Simulation summary

At the PBEsol (partly with r2SCAN force constants) + T-matrix and Boltzmann transport level, the Hf_C defect in zinc-blende silicon carbide (charge q = 0, off-site relaxation of Hf, quasi-interstitial beside the vacant site) (remark: the same calculation in r2SCAN missed its lab check; may not be converged in the phonon mesh; rough, as it's largely extrapolated to long waves; from a small supercell, whose images affect the defect strongly) shows a κph (T = 300 K, n_def = 1 × 10²¹ cm⁻³) of 30.7 W/mK.